Calculated properties

| formula | space group | case | functional | remark | result |
|---|---|---|---|---|---|
| trigonal Mg3Y3PdGa2 | #157 | - | LAK | - | density of electronic states g(E) within roughly 0.4 eV on either side of the Fermi level 0.659 states/eV per atom |
| rhombohedral Hf3Rh4In | #166 | V_Rh× center (8-fold site), cell size N_atoms = 32 | GGA-PBEsol | - | density of electronic states g(E) within roughly 0.4 eV on either side of the Fermi level 0.654 states/eV per atom |
| anti-CdI2-type tantalum hemicarbide | - | - | MS0 | - | density of electronic states g(E) within roughly 0.4 eV on either side of the Fermi level 0.259 states/eV per atom |
| tetragonal In3BiTe4 | #139 | Bi_In× center (site 2 of 2), cell size N_atoms = 32 | GGA-PBEsol | - | density of electronic states g(E) within roughly 0.4 eV on either side of the Fermi level 0.457 states/eV per atom |
| rhombohedral barium bismuthate | - | Lu_Ba center, 1/6 substitution | GGA-PBEsol | - | density of electronic states g(E) within roughly 0.4 eV on either side of the Fermi level 0.117 states/eV per atom |
| orthorhombic BaYAgIn | #44 | - | r²SCAN | - | density of electronic states g(E) within roughly 0.4 eV on either side of the Fermi level 0.653 states/eV per atom |
| monoclinic ZrNi2Si3 | #12 | Sb_Si center (5-fold site), 1/24 substitution | r²SCAN | - | density of electronic states g(E) within roughly 0.4 eV on either side of the Fermi level 0.353 states/eV per atom |
| TaNb3W3Mo | R3m | - | HSE | - | density of electronic states g(E) within roughly 0.4 eV on either side of the Fermi level 0.647 states/eV per atom |
| tetragonal Ba2AuTe2F2 | #115 | I_Te center, 1/8 substitution | r²SCAN+SOC | - | density of electronic states g(E) within roughly 0.4 eV on either side of the Fermi level 0.343 states/eV per atom |
| Au3In4Bi3 | P3m1 | - | MS-B86bl | - | density of electronic states g(E) within roughly 0.4 eV on either side of the Fermi level 0.408 states/eV per atom |
| Ti3Ru2 | P4/mmm | neutral Ti vacancy (site 4 of 4), 40-atom cell | r²SCAN | - | density of electronic states g(E) within roughly 0.4 eV on either side of the Fermi level 0.506 states/eV per atom |
| cubic HfFeCoGa | #216 | Ir_Co center, 1/8 substitution | r²SCAN | - | density of electronic states g(E) within roughly 0.4 eV on either side of the Fermi level 0.279 states/eV per atom |
| hexagonal Ti6NiAl2 | #189 | - | HSE | - | density of electronic states g(E) within roughly 0.4 eV on either side of the Fermi level 0.710 states/eV per atom |
| monoclinic Hf2Zr2FeNiAs2 | #6 | - | r²SCAN+rVV10 | - | density of electronic states g(E) within roughly 0.4 eV on either side of the Fermi level 0.676 states/eV per atom; mixing enthalpy with respect to Pm Zr4FeNiAs2 and Pm Hf4FeNiAs2 2.036 meV per atom |
| AuSb | Pnma | - | r²SCAN | - | density of electronic states g(E) within roughly 0.4 eV on either side of the Fermi level 0.344 states/eV per atom |
| monoclinic RhIn4 | #10 | - | HSEsol | - | density of electronic states g(E) within roughly 0.4 eV on either side of the Fermi level 0.412 states/eV per atom |
| Ir5Co7 | Pmm2 | neutral Ir vacancy (site 1 of 5), 48-atom cell | r²SCAN | - | density of electronic states g(E) within roughly 0.4 eV on either side of the Fermi level 0.899 states/eV per atom; spin polarization ratio near the Fermi energy -38.18 %; total spin magnetic moment of the cell 61.02 μ_B; maximum spin magnetic moment on a single atom 2.063 μ_B |
| rhombohedral GeSi8C | #160 | Pb_Si center (site 1 of 8), 1/32 substitution | r²SCAN | - | density of electronic states g(E) within roughly 0.4 eV on either side of the Fermi level 0.085 states/eV per atom |
| orthorhombic NpPd5Al2 | #69 | - | DFT-LDA | - | density of electronic states g(E) within roughly 0.4 eV on either side of the Fermi level 1.198 states/eV per atom; maximum spin magnetic moment on a single atom 3.246 μ_B |
| MgHf2In3 | Cmmm | - | HISS | - | density of electronic states g(E) within roughly 0.4 eV on either side of the Fermi level 0.279 states/eV per atom |
| tetragonal SrCu4As2 | #136 | Ag_Cu center, 1/16 substitution | HISS | - | density of electronic states g(E) within roughly 0.4 eV on either side of the Fermi level 0.112 states/eV per atom |
| hexagonal titanium monoxide | #189 | Rh_Ti center (3-fold site), 1/18 substitution | r²SCAN | - | density of electronic states g(E) within roughly 0.4 eV on either side of the Fermi level 0.245 states/eV per atom |
| tetragonal Y3Pd2Zn | #123 | Co_Pd center, 1/8 substitution | HSE | - | density of electronic states g(E) within roughly 0.4 eV on either side of the Fermi level 0.553 states/eV per atom |
| YGeS | I4/mmm | - | r²SCAN+rVV10 | - | density of electronic states g(E) within roughly 0.4 eV on either side of the Fermi level 0.334 states/eV per atom |
| 2Ha-tantalum diselenide | - | Sr_Ta center, 1/8 substitution | optB88-vdW | doubtful: the cells may differ in a second way, such as a distortion that only some of them made, so their differences needn't come from the stated change | density of electronic states g(E) within roughly 0.4 eV on either side of the Fermi level 0.624 states/eV per atom |
| hexagonal Ti4InSnC2 | #187 | V_Ti× center (site 1 of 2), cell size N_atoms = 32 | HISS | - | density of electronic states g(E) within roughly 0.4 eV on either side of the Fermi level 0.273 states/eV per atom |
| trigonal Pt2Al3 | #164 | - | r²SCAN+SOC | - | density of electronic states g(E) within roughly 0.4 eV on either side of the Fermi level 0.175 states/eV per atom |
| hexagonal Mo4GaGeC2 | #187 | Zn_Ge center, 1/4 substitution | r²SCAN | - | density of electronic states g(E) within roughly 0.4 eV on either side of the Fermi level 0.523 states/eV per atom |
| Co2FeSi | Fm-3m | Mn substituting for Co, 1 in 16 | GGA-PBEsol | - | density of electronic states g(E) within roughly 0.4 eV on either side of the Fermi level 0.961 states/eV per atom; spin polarization ratio near the Fermi energy -56.28 %; total spin magnetic moment of the cell 42.35 μ_B; maximum spin magnetic moment on a single atom 2.756 μ_B |
| rhombohedral Ga5N4As | #160 | O_i× center, cell size N_atoms = 30 | r²SCAN | - | density of electronic states g(E) within roughly 0.4 eV on either side of the Fermi level 0.041 states/eV per atom |
| hexagonal CaRh6As4 | #187 | P_As center (9-fold site), 1/12 substitution | GGA-PBEsol | - | density of electronic states g(E) within roughly 0.4 eV on either side of the Fermi level 0.461 states/eV per atom |
| monoclinic La3Pt4Zn4 | #12 | - | HSEsol | - | density of electronic states g(E) within roughly 0.4 eV on either side of the Fermi level 0.425 states/eV per atom |